DFT results

y-yttrium disilicate, tungsten on the yttrium site, 1/8 substitution by DFT (PBEsol) (remark: doubtful) → calculated largest spacing between adjacent energy levels near the Fermi level 3.141 eV
titanium aluminide (TiAl) (I4_1/amd, no. 141), (001) surface, 6.6 Å slab by r2SCAN meta-GGA → work function Φ 4.18 eV